compound; space group; method; remark; result; experimental value
Zn6S3Se2Te; P3m1, no. 156; DFT (PBE); doubtful: the gap is so narrow that the bands may be inverted; me* 0.11 m_0; -
fluorite ThO2; -; AM05; -; calculated energy gap 4.4 eV; band gap = 5.75 eV
ZrTa2NbN4; Cmmm; WC; doubtful: it includes the strain energy of another functional's geometry; formation energy -1.5 eV atom⁻¹; -
ScKSTe; Pmm2, no. 25; DFT (PBE); -; calculated energy gap 1.2 eV; -